Formula & Symmetry & System & Method & Remark & Result \\
\hline
the reaction SiH2I2* → SiHI2* + H* on Ni/Si-terminated NiSi(111) precovered with 1.3 iPr-amd per nm² & - & 1.54 nm² cell, iPr-amd: N,N'-diisopropylacetamidinate & r2SCAN+rVV10//rev-vdW-DF2 & not checked against measurements; an adsorbed state may be short-lived & reaction energy at infinite separation of the adsorbed species -1.44 eV \\
ferroelectric orthorhombic hafnium oxide & - & Ti–O defect pair (Ti$_{\mathrm{Hf}}$–O$_{\mathrm{i}}$), charge -1, spin 1/2, about C1 symmetry, nucleus: O with 3 Hf at 2.06 to 2.15 Å, 2.44 Å from the atom with the most spin & r2SCAN on HSE06 geometries & this charge is never the stable one; the electron may be partly the host's own & ¹⁷O nuclear quadrupole coupling e²Qq/h 1.77 MHz; atomic spin population (Voronoi partitioning) 0.043 electrons \\
free-standing (011) slab of polar orthorhombic (Pca21) Hf$_{0.5}$Zr$_{0.5}$O$_{2}$ with 12 cation layers & - & polar axis c, Hf and Zr in alternate planes, with 3 H2O taken up on each face and 1 × (H⁺ taken off on the positive face and H⁺ added on the negative face) per 37 Å² cell & r2SCAN+rVV10 & not checked against measurements & mean bond length of oxygen with 2 cation neighbours on the positively polarised face 2.01 Å; average q$_{Bader}$ of O bound to 2 cations (P+ face) -1.28 e \\
Hf(NH$_{2}$)(HF)F$_{2}$* formation from Hf(NH$_{3}$)F$_{3}$* on Hf/N-terminated HfN(100) & - & - & RPBE//rev-vdW-DF2 & this method puts whole depositions too far uphill & reaction energy at infinite separation of the adsorbed species 1.62 eV \\
ZrO2/SiO2 on Si(001) & - & Si atom (bonded to 2 O at 1.63 to 1.64 Å and 2 Si at 2.32 to 2.37 Å; 4.4 Å from the defect's centre; 0.5 Å into the Si from the Si/SiO2 interface at the channel's upper face) at interstitial H (charge +1; 1.0 Å into the amorphous SiO2 from the Si/SiO2 interface at the channel's upper face) in a stack & PBEsol ΔSCF on HSE06 geometries & atoms' shifts narrowly missed their lab check; one small model of the interface; the frozen core made Si's shifts 12% too large in test molecules & ΔE$_{B}$(Si 2p) relative to the same atom in the defect-free system 0.21 eV; Si 2p core-level shift in the initial-state approximation, with respect to the same atom in the absence of the defect 0.24 eV; contribution of final-state screening to the silicon 2p XPS shift compared with the same atom without the defect -0.03 eV \\
P monomer on Os(0001) & - & - & r2SCAN+rVV10 & - & nearest Os neighbor distance in the transition-state geometry of the most favorable hop 2.29 Å; height above the topmost atom of the clean surface at the saddle point of the lowest-barrier hop 1.83 Å; atoms-in-molecules (AIM) charge at the saddle point of the minimum-barrier hop -0.11 e; absolute Hirshfeld spin moment of the adatom at the saddle point of the easiest hop 0.00 Bohr magnetons \\
the reactant complex of the gas-phase ligand exchange TiHCpCl2 + BH3 → TiH2CpCl + BH2Cl & - & singlet & ωB97X-D3(BJ) & - & ΔS(298 K, 1 bar) relative to separated reactants -162.7 J/(mol K); length of the additional Ti-B bond between the two reactants 2.14 Å; Mayer bond order of the additional Ti–B bond between the two reactants 0.67; length of the additional Ti-H bond between the two reactants 2.07 Å; Mayer bond order of the additional Ti–H bond between the two reactants 0.21; length of the additional H-B bond between the two reactants 1.26 Å \\
(2×1)-reconstructed Ge(100) surface with each dimer atom capped by a single H & - & etch step (*Ge)2(*GeH)Ge(NH2) + HCl(g) → (*Ge)2GeCl(NH2) + *GeH2 (HCl breaking the Ge-Ge dimer bond), 1.28 nm² cell & transition-state theory on HSE06-D3(BJ)//r2SCAN+rVV10 & r2SCAN+rVV10 missed its lab check on barriers; a higher saddle may lie on the way; a proton is already shared or passed in the adsorbed state & log10(k/s⁻¹) for barrier crossing from the adsorbed state at 25 °C -16.0; log10(k/s⁻¹) for barrier crossing from the adsorbed state at 250 °C -3.4; log10(k/s⁻¹) for barrier crossing from the adsorbed state at 600 °C 3.5 \\
diamond (carbon) & - & Mg–Si defect pair (Mg$_{\mathrm{C}}$–Si$_{\mathrm{C}}$), charge -1, spin 1/2, about Cs symmetry, nucleus: C with 4 C at 1.52 to 1.55 Å, 4.33 Å from the atom with the most spin & PBEsol on HSE06 geometries & - & ¹³C Fermi contact term a 19.9 MHz; axial component b of the carbon-13 hyperfine tensor (A∥ = a + 2b) 1.06 MHz; atomic spin population (Voronoi partitioning) 0.012 electrons \\
AlH(CH$_{3}$)$_{2}$* → AlH(CH$_{3}$)* + CH$_{3}$* on Br-precovered, Al-terminated Al$_{3}$Ta(110) (7.2 Br/nm²) & - & 1.4 nm² cell & rev-vdW-DF2 & this method missed its lab check on clean surfaces' barriers; the layer has a lower arrangement that the search missed; the surface itself rearranges; counts from the reactant's rearranged layer; the top may be too high, as its layer is in a higher form than the reactant's; may include a further rebuilding of the surface; any barrier to entering the layer is left out & TS energy vs. gas-phase reactant -0.49 eV \\
gaseous ZnEt2(OH2) & - & name: aquadiethylzinc & CCSD(T)//ωB97X-D3(BJ) & not checked against measurements; the ion is at best metastable; a dipole-bound anion wouldn't show in this basis & adiabatic EA (anion relaxes to weakly associated fragments) -0.36 eV \\
α-alumina & - & Ta atom occupying an Al lattice site, net spin 0 μB at charge +2 and 1 μB at charge +1 & r2SCAN & such energies were too low in their lab check & photon energy of vertical emission on electron capture at charge +2, if radiative 2.23 eV; vertical optical transition energy for electron ionization at q = +1 4.62 eV; vertical PL energy, valence band hole captured by the defect at q = +1 2.53 eV; vertical photoionisation energy for hole release from charge state +2 4.92 eV \\
bare (110)-oriented RuO$_{2}$ surface & - & ordered monolayer of the thiol C18H38S (R-SH → RS* + H*, R = octadecyl, H* on a surface anion), 3.4 molecules per nm², 2 per cell & rev-vdW-DF2 & not checked against measurements; r2SCAN+rVV10's magnetism here may be an artefact & Φ$_{bare}$ 5.68 eV \\
PbTiO$_{3}$(001) thin-film capacitor (polar tetragonal P4mm phase) with Co-terminated CoAl(001) electrodes at zero bias (short circuit) & - & 16 cation planes thick, ending in TiO2 below and PbO above, CsCl-type CoAl strained to fit the film, abrupt single-domain model, polarized away from the top interface & RPBE on r2SCAN+rVV10 geometries & the same calculation in HSE06 missed its lab check; sensitive to spin; carriers spilled into the film in r2SCAN+rVV10, so barriers and fields reflect a pinned band edge, not the interface & electron SBH at the interface on the tail side of the polarization vector 0.54 eV; Φ$_{n}$ (P pointing toward the interface) -0.36 eV; hole barrier height for polarization directed away from the interface 1.20 eV; hole barrier height for polarization directed toward the interface 2.10 eV \\
Ga at the Σ13 (431)[-111] symmetric tilt grain boundary in bcc Mo & - & one solute atom per 1.01 nm² & PBEsol & only its sign in r2SCAN was checked against measurements & solute-induced change in the work of separation per solute atom in the Rice-Wang model, lowest-energy site on either fracture surface (negative = embrittling) -1.13 eV \\
C-type dysprosium oxide & - & Ru interstitial & r2SCAN with HSE06 band edges & a lower state may be missing; a charge may not be stable; the carriers may be the host's own; a further charge may be stable & highest thermodynamically stable charge state 5 e \\
Ti$_{2}$AlN & P6$_{3}$/mmc & Rh atom occupying a Ti lattice site & PBEsol on r2SCAN geometries & not checked against measurements & heat of solution of rhodium (references: bulk Rh and bulk Ti) 2.11 eV \\
an 8-layer stack of MoS2 in AbA BcB CaC AbA BcB CaC AbA BcB stacking & - & sites lettered from the bottom, anions in capitals & rev-vdW-DF2 & not checked against measurements; this method probably binds layers somewhat too strongly & interlayer binding energy E$_{b}$ per interface 22.67 meV/Å^2 \\
polar orthorhombic (Pca21) ZrO2 with Ba on 6.25% of the cation sites and Nb on 12.5% of the cation sites & - & stress-free, one quasi-random Zr26Nb4Ba2O64 cell, uniform polarization reversal with oxygen crossing the cation planes, through Pbcm & LDA & not checked against measurements & activation barrier for ferroelectric switching 75.6 meV per formula unit; end-point energy difference of the switching path (final minus initial) at fixed dopant arrangement 1.8 meV per formula unit; ferroelectric polarization P$_{s}$ along c, half of the total reversal 2P_s 61.9 μC cm⁻² \\
the reaction BH3* → BH2* + H* on Rh(111) precovered with 1.9 acac per nm² & - & 1.57 nm² cell, acac: acetylacetonate & optB88-vdW//rev-vdW-DF2 & the same calculation in rev-vdW-DF2 missed its lab check on clean surfaces' barriers; any barrier to entering the layer is left out & TS energy vs. gas-phase reactant -2.26 eV \\
non-crystalline Ga-Zn oxide of metal composition Ga:Zn = 1:2 & - & O atom (bonded to 1 Ga and 3 Zn; 2.96 Å from the defect) at an O vacancy holding one H (charge +1; as H on metal; the missing O was bonded to 1 Ga and 2 Zn; nearest metals Ga at 1.7 Å, Zn at 2.0 Å, Zn at 2.1 Å, Ga at 3.0 Å and Zn at 3.4 Å) & r2SCAN & such values missed their lab check; a learned potential made the glass & ¹⁷O C_Q -1.45 MHz; EFG tensor asymmetry 0.34 \\
substitutional C on an O site near the amorphous Al$_{2}$O$_{3}$/amorphous InGaZn$_{4}$O$_{7}$ interface & - & 6.6 Å into the amorphous InGaZn4O7 from interface 1 & r2SCAN & one site in one model; the glass itself may hold the carrier; a nearby site is lower; a lower state of another sort isn't counted; includes a wider rearrangement of the stack; an unsure charge correction; the same calculation in HSE06 missed its lab check & (+6/+4) charge transition level above the VBM of amorphous InGaZn$_{4}$O$_{7}$ 0.97 eV \\
substitutional N on an O site near the amorphous HfO$_{2}$/amorphous InGa$_{3}$Zn$_{2}$O$_{8}$ interface & - & 1.9 Å into the amorphous HfO2 from interface 1, at a site bonded to 3 Hf + 1 Zn & HSE06 & one site in one model; a metastable level; includes a wider rearrangement of the stack; this method missed its lab check & (+2/+1) charge transition level above the VBM of amorphous InGa$_{3}$Zn$_{2}$O$_{8}$ 2.17 eV; (+2/+1) charge transition level below the CBM of amorphous InGa$_{3}$Zn$_{2}$O$_{8}$ 0.69 eV; (+2/+1) charge transition level above the VBM of amorphous HfO$_{2}$ 1.62 eV; (+2/+1) charge transition level below the CBM of amorphous HfO$_{2}$ 3.93 eV \\
hydrogen transfer from cyclo[C(CH$_{3}$)(SiH$_{2}$)CHCHCHCH]* to the Si-terminated ZrSi$_{2}$(021) surface (axes c < a < b), giving cyclo[C(CH$_{3}$)(SiH)CHCHCHCH]* + H* & - & - & rev-vdW-DF2 & this method missed its lab check; the barrier may be too low, as DFT didn't follow the whole path & barrier height from the adsorbed reactant to the transition state 0.54 eV \\
SiO$_{2}$ on the (0001) and (000-1) surfaces of 4H-SiC & - & O atom (bonded to 2 Si at 1.65 to 1.69 Å with an angle of 144°; 1.1 Å from the defect's centre; 0.4 Å into the 4H-SiC from the interface at the Si face (0001) of 4H-SiC) at a C vacancy (charge 0; 1.3 Å into the 4H-SiC from the interface at the Si face (0001) of 4H-SiC) in a stack & PBEsol ΔSCF on HSE06 geometries & atoms' shifts narrowly missed their lab check; one small model of the interface; atoms move off their sites; includes this model's interface dipole & O 1s BE shift (reference: mean peak position inside the amorphous SiO$_{2}$, defect absent) -0.84 eV; O 1s initial-state shift with respect to the average binding energy in the interior of the amorphous SiO$_{2}$ without the defect 0.46 eV; core-hole screening part of the oxygen 1s XPS peak shift from the mean position inside the defect-free amorphous SiO$_{2}$ layer -1.30 eV \\
near-interfacial V_O in model 2 of an amorphous SiO$_{2}$/InGaZnO$_{4}$ bilayer, both layers amorphous & - & 0.4 Å into the amorphous SiO2 from interface 1 & r2SCAN & one site in one model; a metastable level in HSE06; includes a wider rearrangement of the stack; an unsure charge correction; the same calculation in HSE06 missed its lab check & (+2/+1) charge transition level above the VBM of amorphous InGaZnO$_{4}$ 0.92 eV \\
gallium antimonide & F-43m & antimony recoil atom, bonded to 4 Ga, 144-atom cell at 0 K, kicked about 3° off [110], 33° from pointing at a bonded neighbour, on a line that passes 0.2 Å from the Sb atom 4.3 Å ahead & r2SCAN molecular dynamics & not checked against measurements; from the kinematics of one head-on collision with a free atom & lowest H ion impact energy that can deliver the threshold recoil for any residual damage 461 eV; lowest He ion impact energy that can deliver the threshold recoil for any residual damage 122 eV; lowest B ion impact energy that can deliver the threshold recoil for any residual damage 50.1 eV; lowest F ion impact energy that can deliver the threshold recoil for any residual damage 32.1 eV; lowest Ar ion impact energy that can deliver the threshold recoil for any residual damage 20.2 eV; lowest As ion impact energy that can deliver the threshold recoil for any residual damage 15.9 eV \\
B substituting for Si at the coincidence interface of tetragonal MoSi$_{2}$(110) with bcc Ta(110) & - & one solute atom per 1.06 nm², matched at 3:7 surface cells, rotated by 24.7°, Ta strained by 1.4% and -3.1% & RPBE & the same calculation in r2SCAN missed its lab check; an idealized interface, with no sites tried inside the Ta; the conductor would break within itself first & change in Griffith work of interfacial separation per solute atom (Rice-Wang, negative if embrittling), solute on the tantalum fracture surface -0.46 eV \\
interstitial H near the Si(111)/Si$_{3}$N$_{4}$ interface & - & 0.8 Å into the amorphous Si3N4 from interface 2, bonded to 1 N at charge +1, bonded to 1 Si at charge -1 & TASK & one site in one model; the H stays a proton, with its electrons on the stack's own atoms; the same calculation in HSE06 missed its lab check & ε(+1/0) − E$_{VBM}$, Si 0.32 eV; ε(0/-1) − E$_{VBM}$, Si 0.42 eV \\
amorphous multicomponent oxide with In, Ga and Zn cations in a mole ratio of 1:4:1 & - & O atom (bonded to 2 In and 1 Ga; 2.60 Å from the defect) at interstitial H (charge -1; as a hydroxyl; nearest metals Ga at 2.4 Å, Ga at 2.5 Å, In at 2.5 Å, Ga at 3.3 Å and Ga at 3.5 Å) & r2SCAN & such values missed their lab check; a learned potential made the glass; the structure isn't a minimum in HSE06; metals trap two of the electrons, and in HSE06 such forms are almost never as stable as charge +1; includes a lasting rearrangement of the glass & ¹⁷O C_Q 5.40 MHz; EFG tensor asymmetry 0.27 \\
amorphous multicomponent oxide with In, Ga and Zn cations in a mole ratio of 1:3:6 & - & O atom (bonded to 1 Ga and 3 Zn at 1.89 to 2.46 Å), defect-free, quenched sample 6 & LAK on r2SCAN geometries & such values missed their lab check; a learned potential made the glass & ¹⁷O C_Q -4.19 MHz \\
β-silicon carbide & - & Ag atom occupying a Si lattice site, net spin 2 μB at charge +1 and 3 μB at charge 0 & r2SCAN & such values missed their lab check & ΔE$_{rel}$ at q = +1, initial geometry q = 0 0.15 eV; Huang–Rhys factor S for relaxation in charge state +1 from the geometry of charge state 0 1.8; effective phonon energy at charge +1, +1/0 configuration coordinate 56 meV; ΔE$_{rel}$ at q = 0, initial geometry q = +1 0.17 eV; Huang–Rhys factor S for relaxation in charge state 0 from the geometry of charge state +1 2.2; effective phonon energy at charge 0, +1/0 configuration coordinate 60 meV \\